Simulation summary

monoclinic HfO2 in P2_1/c, manganese atom occupying a hafnium lattice site, charge 0, spin 3/2, about C1 symmetry, nucleus: Mn with 6 O at 1.84 to 2.16 Å, part of the defect and with the most spin by PBEsol on HSE06 geometries (remark: not checked against measurements; the sign means little, as η is near 1) → CQ(⁵⁵Mn) 13.9 MHz